DFT results

Within r2SCAN+SOC, C8H11N3O4Zn (P-1, No. 2) is found to have a spin splitting ΔEVB of 0.00 meV, a VB spin-splitting coefficient α of 0.00 eV Å, a conduction-electron spin splitting of 0.00 meV and a spin-splitting coefficient α for conduction electrons of 0.00 eV Å.
C30H36S4 (P-1, No. 2) was studied in r2SCAN+SOC, where its spin splitting ΔEVB equals 0.00 meV, its VB spin-splitting coefficient α equals 0.00 eV Å, its conduction-electron spin splitting equals 0.00 meV and its spin-splitting coefficient α for conduction electrons equals 0.00 eV Å.
Within r2SCAN+SOC, Ge2O7Y2 (P-1, No. 2) is found to have a spin splitting ΔEVB of 0.00 meV, a VB spin-splitting coefficient α of 0.00 eV Å, a conduction-electron spin splitting of 0.00 meV and a spin-splitting coefficient α for conduction electrons of 0.00 eV Å.
Within r2SCAN+SOC, Cs2SrZnCl6 (Fm-3m) is found to have a spin splitting ΔEVB of 0.00 meV, a VB spin-splitting coefficient α of 0.00 eV Å, a conduction-electron spin splitting of 0.00 meV and a spin-splitting coefficient α for conduction electrons of 0.00 eV Å.
Ba3AlS4Br (Pnma) was studied in r2SCAN+SOC, where its spin splitting ΔEVB equals 0.00 meV, its VB spin-splitting coefficient α equals 0.00 eV Å, its conduction-electron spin splitting equals 0.00 meV and its spin-splitting coefficient α for conduction electrons equals 0.00 eV Å.
Within r2SCAN+SOC, AlLaO6Te (P-31c, No. 163) is found to have a spin splitting ΔEVB of 0.00 meV, a VB spin-splitting coefficient α of 0.00 eV Å, a conduction-electron spin splitting of 0.00 meV and a spin-splitting coefficient α for conduction electrons of 0.00 eV Å.
Ge3Os2 (Pbcn, No. 60) was studied in r2SCAN+SOC, where its spin splitting ΔEVB equals 0.00 meV, its VB spin-splitting coefficient α equals 0.00 eV Å, its conduction-electron spin splitting equals 0.00 meV and its spin-splitting coefficient α for conduction electrons equals 0.00 eV Å.
C14H15NO2 (P-1, No. 2) was studied in r2SCAN+SOC, where its spin splitting ΔEVB equals 0.00 meV, its VB spin-splitting coefficient α equals 0.00 eV Å, its conduction-electron spin splitting equals 0.00 meV and its spin-splitting coefficient α for conduction electrons equals 0.00 eV Å.
Within r2SCAN+SOC, Pb4Se5Sn (R-3m, No. 166) is found to have a spin splitting ΔEVB of 0.00 meV, a VB spin-splitting coefficient α of 0.00 eV Å, a conduction-electron spin splitting of 0.00 meV and a spin-splitting coefficient α for conduction electrons of 0.00 eV Å.
AlInO5Sr2 (Cmc2_1, No. 36) was studied in r2SCAN+SOC, where its spin splitting ΔEVB equals 0.00 meV and its conduction-electron spin splitting equals 0.00 meV.
Within r2SCAN+SOC, CaLa4O13Si3 (P6_3, No. 173) is found to have a spin splitting ΔEVB of 0.00 meV and a conduction-electron spin splitting of 0.00 meV.
KO6TaW (Ima2, No. 46) was studied in r2SCAN+SOC, where its spin splitting ΔEVB equals 2 meV, its VB spin-splitting coefficient α equals 0.06 eV Å, its conduction-electron spin splitting equals 15 meV and its spin-splitting coefficient α for conduction electrons equals 0.20 eV Å.
Al2B2O7Sn (R32, No. 155) was studied in r2SCAN+SOC, where its spin splitting ΔEVB equals 3 meV and its conduction-electron spin splitting equals 0.00 meV.
Within r2SCAN+SOC, C6H8CdCl2N2 (P21/m) is found to have a spin splitting ΔEVB of 0.00 meV, a VB spin-splitting coefficient α of 0.00 eV Å, a conduction-electron spin splitting of 0.00 meV and a spin-splitting coefficient α for conduction electrons of 0.00 eV Å.
C8H5ClN2O (P2_1/c, No. 14) was studied in r2SCAN+SOC, where its spin splitting ΔEVB equals 0.00 meV, its VB spin-splitting coefficient α equals 0.00 eV Å, its conduction-electron spin splitting equals 0.00 meV and its spin-splitting coefficient α for conduction electrons equals 0.00 eV Å.
K4Li2TiGe4O13 (P4nc) was studied in r2SCAN+SOC, where its spin splitting ΔEVB equals 0.00 meV and its conduction-electron spin splitting equals 0.00 meV.
F4Sn (I4_1/a, No. 88) was studied in r2SCAN+SOC, where its spin splitting ΔEVB equals 0.00 meV, its VB spin-splitting coefficient α equals 0.00 eV Å, its conduction-electron spin splitting equals 0.00 meV and its spin-splitting coefficient α for conduction electrons equals 0.00 eV Å.
F6NaRbSi (P312, No. 149) was studied in r2SCAN+SOC, where its spin splitting ΔEVB equals 2 meV and its conduction-electron spin splitting equals 0.00 meV.
C22H28K2O14 (P-1, No. 2) was studied in r2SCAN+SOC, where its spin splitting ΔEVB equals 0.00 meV, its VB spin-splitting coefficient α equals 0.00 eV Å, its conduction-electron spin splitting equals 0.00 meV and its spin-splitting coefficient α for conduction electrons equals 0.00 eV Å.
C13H9BrN2 (P-1, No. 2) was studied in r2SCAN+SOC, where its spin splitting ΔEVB equals 0.00 meV, its VB spin-splitting coefficient α equals 0.00 eV Å, its conduction-electron spin splitting equals 0.00 meV and its spin-splitting coefficient α for conduction electrons equals 0.00 eV Å.
Within r2SCAN+SOC, C13H12Cl2N4OS (P-1, No. 2) is found to have a spin splitting ΔEVB of 0.00 meV, a VB spin-splitting coefficient α of 0.00 eV Å, a conduction-electron spin splitting of 0.00 meV and a spin-splitting coefficient α for conduction electrons of 0.00 eV Å.
BaO8Si2Te (C2/m, No. 12) was studied in r2SCAN+SOC, where its spin splitting ΔEVB equals 0.00 meV, its VB spin-splitting coefficient α equals 0.00 eV Å, its conduction-electron spin splitting equals 0.00 meV and its spin-splitting coefficient α for conduction electrons equals 0.00 eV Å.
Within r2SCAN+SOC, alpha-AlH6Li3 is found to have a spin splitting ΔEVB of 0.00 meV, a VB spin-splitting coefficient α of 0.00 eV Å, a conduction-electron spin splitting of 0.00 meV and a spin-splitting coefficient α for conduction electrons of 0.00 eV Å.
Within r2SCAN+SOC, F7GeTa (P2_1, No. 4) is found to have a spin splitting ΔEVB of 16 meV, a conduction-electron spin splitting of 43 meV and a spin-splitting coefficient α for conduction electrons of 0.21 eV Å.